Fe₃Pd₄Co (#139) was studied in DFT-PBEsol, where its D(E) averaged from about 0.4 eV below to about 0.4 eV above EF equals 0.797 states/eV per atom, its spin polarization near the Fermi level equals -59.71 % and its largest local spin magnetic moment μ_spin equals 3.053 μB.
Within DFT (LDA), copper indium telluride (#160) is found to have a D(E) averaged from about 0.4 eV below to about 0.4 eV above EF of 0.185 states/eV per atom.
Ni5PdSi3 (Amm2) was studied in HSEsol, where its D(E) averaged from about 0.4 eV below to about 0.4 eV above EF equals 0.178 states/eV per atom.
Within DFT-HSE06, Sc₄Rh₂AuCu (#166) is found to have a D(E) averaged from about 0.4 eV below to about 0.4 eV above EF of 0.457 states/eV per atom.
Neutral helium at an interstitial site (Heᵢ) in MnPd₃ (#194) (24-atom host supercell) was studied in DFT-r2SCAN, where its D(E) averaged from about 0.4 eV below to about 0.4 eV above EF equals 0.702 states/eV per atom, its spin polarization near the Fermi level equals -21.23 %, its total spin magnetic moment of the cell equals 29.72 μB and its largest local spin magnetic moment μ_spin equals 4.269 μB.
Within DFT (LDA), a bromine atom occupying a sulfur lattice site (BrS) (site 1 of 4) in TiMo₃S₄Se₄ (#156) (1 in every 16 substituted) is found to have a D(E) averaged from about 0.4 eV below to about 0.4 eV above EF of 0.288 states/eV per atom.
Within DFT-r2SCAN, an indium atom occupying a cadmium lattice site (InCd) in ThCd₂ (#191) (with 16.7% indium) is found to have a D(E) averaged from about 0.4 eV below to about 0.4 eV above EF of 0.734 states/eV per atom.
Within r2SCAN+rVV10, the neutral nickel vacancy (VNi) in WPt₂Ni₂ (#12) (30-atom host supercell) is found to have a D(E) averaged from about 0.4 eV below to about 0.4 eV above EF of 0.788 states/eV per atom.
Neutral hydrogen at an interstitial site (Hᵢ) in Ba₂AgZn₃In₄ (#115) (30-atom host supercell) was studied in DFT-PBEsol, where its D(E) averaged from about 0.4 eV below to about 0.4 eV above EF equals 0.487 states/eV per atom.
A copper atom occupying a ruthenium lattice site (CuRu) in RuCoNi₂ (#187) (with 11.1% copper) was studied in DFT-PBEsol, where its D(E) averaged from about 0.4 eV below to about 0.4 eV above EF equals 1.304 states/eV per atom, its spin polarization near the Fermi level equals -33.47 %, its total spin magnetic moment of the cell equals 25.65 μB and its largest local spin magnetic moment μ_spin equals 1.790 μB.
Hf₃Zr₇Ga₃Sb₃ (#189) was studied in r2SCAN+D3(BJ)-ATM, where its D(E) averaged from about 0.4 eV below to about 0.4 eV above EF equals 0.544 states/eV per atom.
A neutral gallium antisite on the hafnium site (GaHf) in Sc₂HfGa₅ (#107) (64-atom host supercell) was studied in DFT-HSE06, where its D(E) averaged from about 0.4 eV below to about 0.4 eV above EF equals 0.356 states/eV per atom.
Within DFT-PBEsol, Sn3C2Si7 (Cm) is found to have a D(E) averaged from about 0.4 eV below to about 0.4 eV above EF of 0.261 states/eV per atom.
Within r2SCAN+SOC, the neutral yttrium vacancy (VY) (site 1 of 2) in Y₆SbTe₃S₂ (#12) (36-atom host supercell) is found to have a D(E) averaged from about 0.4 eV below to about 0.4 eV above EF of 0.381 states/eV per atom.
Neutral nitrogen at an interstitial site (Nᵢ) in MgHfPtZn (#216) (32-atom host supercell) was studied in DFT-HSE06, where its D(E) averaged from about 0.4 eV below to about 0.4 eV above EF equals 0.276 states/eV per atom.
Within AM05, a neutral Ar interstitial in CaIr2Ge2 (I4/mmm) (25-atom cell) is found to have a D(E) averaged from about 0.4 eV below to about 0.4 eV above EF of 0.297 states/eV per atom.
Within MS-B86bl, Hf₅Zn₃ (#123) is found to have a D(E) averaged from about 0.4 eV below to about 0.4 eV above EF of 0.620 states/eV per atom.
Within TASK, Zr₄ZnO₂ (#11) is found to have a D(E) averaged from about 0.4 eV below to about 0.4 eV above EF of 0.432 states/eV per atom.
Within WC, Pd₂NiF₈ (#12) (remark: not the ground state) is found to have a D(E) averaged from about 0.4 eV below to about 0.4 eV above EF of 0.485 states/eV per atom, a spin polarization near the Fermi level of -39.68 % and a largest local spin magnetic moment μ_spin of 1.606 μB.
Within DFT-r2SCAN, WMo3N2 (P-4m2) is found to have a D(E) averaged from about 0.4 eV below to about 0.4 eV above EF of 0.583 states/eV per atom.
Within DFT-r2SCAN, Ta₂NiRh₃ (#5) is found to have a D(E) averaged from about 0.4 eV below to about 0.4 eV above EF of 0.939 states/eV per atom.
A gold atom occupying a silver lattice site (AuAg) in NbMo₅PtAg (#25) (1 in every 4 substituted) was studied in DFT-r2SCAN, where its D(E) averaged from about 0.4 eV below to about 0.4 eV above EF equals 0.957 states/eV per atom.
Within DFT-HSE06, a neutral Mg vacancy in CaMg2Pt9 (R-3m) (36-atom cell) is found to have a D(E) averaged from about 0.4 eV below to about 0.4 eV above EF of 0.460 states/eV per atom.
Within DFT-r2SCAN, Lu₄NiGa₁₂ (#229) (remark: doubtful) is found to have a D(E) averaged from about 0.4 eV below to about 0.4 eV above EF of 0.208 states/eV per atom.
Within DFT-PBEsol, Ca substituting for Mn in MnFe2Si (Fm-3m) (1 in 8) is found to have a D(E) averaged from about 0.4 eV below to about 0.4 eV above EF of 0.719 states/eV per atom, a spin polarization near the Fermi level of 71.54 %, a total spin magnetic moment of the cell of 19 μB and a largest local spin magnetic moment μ_spin of 2.560 μB.
A chlorine atom occupying a sulfur lattice site (ClS) (site 2 of 2) in Y₄GaAsS₂ (#10) (1 in every 8 substituted) was studied in DFT-PBEsol, where its D(E) averaged from about 0.4 eV below to about 0.4 eV above EF equals 0.349 states/eV per atom.
Within AM05, Zr₄O (#221) is found to have a D(E) averaged from about 0.4 eV below to about 0.4 eV above EF of 0.850 states/eV per atom.
Within DFT-HSE06, Ti₂GaC (#166) is found to have a D(E) averaged from about 0.4 eV below to about 0.4 eV above EF of 0.266 states/eV per atom.
Within DFT (LDA), the neutral palladium vacancy (VPd) in CePdSb₂ (#129) (32-atom host supercell) is found to have a D(E) averaged from about 0.4 eV below to about 0.4 eV above EF of 2.546 states/eV per atom.
Ti₄Pt₃ (#148) was studied in DFT-PBEsol, where its D(E) averaged from about 0.4 eV below to about 0.4 eV above EF equals 1.037 states/eV per atom.
Within DFT-PBEsol, a tantalum atom occupying a scandium lattice site (TaSc) in CrB-type scandium monosilicide (1 in every 14 substituted) is found to have a D(E) averaged from about 0.4 eV below to about 0.4 eV above EF of 0.512 states/eV per atom.
Within BEEF-vdW, Ca₂RhAgN (#123) is found to have a D(E) averaged from about 0.4 eV below to about 0.4 eV above EF of 0.402 states/eV per atom, a Voigt–Reuss–Hill shear modulus of 37.21 GPa, a modulus of elasticity (Hill average) of 94.24 GPa, a C11 of 103.5 GPa, a C12 of 19.59 GPa and a C13 of 41.04 GPa.